DFT results

| Compound | Symmetry | Functional | Total magnetic moment per atom [μB/atom] |
|---|---|---|---|
| hexagonal CeNiZn intermetallic | P-62m | r2SCAN | 0.15 |
| rhombohedral Li2Fe3Ni18B6 (lithium iron nickel boride) | R-3m | r2SCAN | 0.43 |
| tetragonal Cs12HfSiTe2F16 | P4/mmm | r²SCAN+rVV10 | 0.00 |
| Zn4CrON4 | I-4 | r²SCAN+rVV10 | 0.00 |